Calculated properties

NbRuB [Pmma] | r2SCAN+rVV10 | average volume per atom 12.1 A^3/atom